DFT results

TiFeGa in P-62m by r2SCAN meta-GGA → magnetization M 0.00 μB/atom
EuRuOsP2 in I-4m2 by r2SCAN meta-GGA → Fermi-level DOS including spin-orbit effects 0.51 per eV per atom
Co3Sn5Sb in P2/m, No. 10 by r2SCAN meta-GGA → avg. Bader vol. (Co) 14.8 Å³, avg. Bader vol. (Sn) 24.4 Å³, avg. Bader vol. (Sb) 26.1 Å³
Y2In3Ge in Pmm2, No. 25 by r2SCAN meta-GGA → Y 4d partial density of states at the Fermi level per eV per Y atom 0.64, In 5s partial density of states at the Fermi level per eV per In atom 0.060, In 5p partial density of states at the Fermi level per eV per In atom 0.21, Ge 4s partial density of states at the Fermi level per eV per Ge atom 0.085, Ge 4p partial density of states at the Fermi level per eV per Ge atom 0.15